Simulation summary

[a learned potential, Reuss's bound at 300 K, on a structure that the potential relaxed and DFT didn't] Cr2Ni3B4 (Immm): MLIP-predicted bulk modulus (Reuss average) at room temperature = 228.7 GPa
[PET-MAD, Reuss's bound at 300 K (on a structure that the potential relaxed and DFT didn't)] Ti2AlB2 (P-6m2): MLIP-predicted bulk modulus (Reuss average) at room temperature = 125 GPa
[PET-OMAD, Reuss's bound at 300 K (on a structure that the potential relaxed and DFT didn't)] ZrTa (P4/nmm): MLIP-predicted bulk modulus (Reuss average) at room temperature = 104 GPa
[a learned potential, Reuss's bound at 300 K, on a structure that the potential relaxed and DFT didn't] Mn2Co3B4 (Immm): MLIP-predicted bulk modulus (Reuss average) at room temperature = 178.1 GPa
[a learned potential, Reuss's bound at 300 K, on a structure that the potential relaxed and DFT didn't] Ni3TlAs (P-6m2): MLIP-predicted bulk modulus (Reuss average) at room temperature = 128.5 GPa
[a learned potential, Reuss's bound at 300 K, on a structure that the potential relaxed and DFT didn't] Sc3Zr3OsSn2 (P-62m): MLIP-predicted bulk modulus (Reuss average) at room temperature = 88.5 GPa
[a learned potential, Reuss's bound at 300 K, on a structure that the potential relaxed and DFT didn't] Sr2Pd3Ag (P6_3/mmc): MLIP-predicted bulk modulus (Reuss average) at room temperature = 76.5 GPa
[PET-MAD, Reuss's bound at 300 K (on a structure that the potential relaxed and DFT didn't)] LiNbTe2 (P6_3/mmc): MLIP-predicted bulk modulus (Reuss average) at room temperature = 47 GPa
[a learned potential, Reuss's bound at 300 K, on a structure that the potential relaxed and DFT didn't] ScMoB4 (Pbam): MLIP-predicted bulk modulus (Reuss average) at room temperature = 223.3 GPa
[a learned potential, Reuss's bound at 300 K, on a structure that the potential relaxed and DFT didn't] TaRhGe (Pnma): MLIP-predicted bulk modulus (Reuss average) at room temperature = 226 GPa
[a learned potential, Reuss's bound at 300 K, on a structure that the potential relaxed and DFT didn't] NaCuSe (P63/mmc): MLIP-predicted bulk modulus (Reuss average) at room temperature = 32.6 GPa
[PET-OMAD, Reuss's bound at 300 K, on a structure that the potential relaxed and DFT didn't] Sc4Ru7Ge6 (Im-3m): MLIP-predicted bulk modulus (Reuss average) at room temperature = 159.9 GPa
[PET-MAD, Reuss's bound at 300 K (on a structure that the potential relaxed and DFT didn't)] 2H-CuInO2 (P6_3/mmc): MLIP-predicted bulk modulus (Reuss average) at room temperature = 122 GPa
[PET-OMat, Reuss's bound at 300 K (on a structure that the potential relaxed and DFT didn't)] PrTeBr (P4/nmm): MLIP-predicted bulk modulus (Reuss average) at room temperature = 49 GPa
[a learned potential, Reuss's bound at 300 K, on a structure that the potential relaxed and DFT didn't] CuSc2S4 (Fd-3m): MLIP-predicted bulk modulus (Reuss average) at room temperature = 80.1 GPa
[a learned potential, Reuss's bound at 300 K, on a structure that the potential relaxed and DFT didn't] LiY2Pd2 (P4/mbm): MLIP-predicted bulk modulus (Reuss average) at room temperature = 69.3 GPa
[a learned potential, Reuss's bound at 300 K, on a structure that the potential relaxed and DFT didn't] Ba2ZnBi2 (Ibam): MLIP-predicted bulk modulus (Reuss average) at room temperature = 31.9 GPa
[a learned potential, Reuss's bound at 300 K, on a structure that the potential relaxed and DFT didn't] K2Te (Pnma): MLIP-predicted bulk modulus (Reuss average) at room temperature = 13.1 GPa
[PET-OMat, Reuss's bound at 300 K (on a structure that the potential relaxed and DFT didn't)] ErScWO6 (P312): MLIP-predicted bulk modulus (Reuss average) at room temperature = 137 GPa
[PET-OMAD, Reuss's bound at 300 K (on a structure that the potential relaxed and DFT didn't)] TiTc2Al (Fm-3m): MLIP-predicted bulk modulus (Reuss average) at room temperature = 193 GPa
[a learned potential, Reuss's bound at 300 K, on a structure that the potential relaxed and DFT didn't] C15 LuCo2: MLIP-predicted bulk modulus (Reuss average) at room temperature = 115.5 GPa
[a learned potential, Reuss's bound at 300 K, on a structure that the potential relaxed and DFT didn't] scheelite HoCrO4: MLIP-predicted bulk modulus (Reuss average) at room temperature = 155 GPa
[PET-OMAD, Reuss's bound at 300 K (on a structure that the potential relaxed and DFT didn't)] LiSrPd (P4/nmm): MLIP-predicted bulk modulus (Reuss average) at room temperature = 30 GPa
[a learned potential, Reuss's bound at 300 K, on a structure that the potential relaxed and DFT didn't] Zr5IrBi3 (P63/mcm): MLIP-predicted bulk modulus (Reuss average) at room temperature = 110.9 GPa